Calculated properties

| compound | case | functional | remark | distance of closest approach at 1000 eV [Å] | distance of closest approach at 3000 eV [Å] |
|---|---|---|---|---|---|
| isolated neutral As–Cs atom pair | lowest-energy electronic solution found, head-on encounter, energy as E_CM | scalar-relativistic ωB97M-V | not checked against measurements | 0.675 | 0.4749 |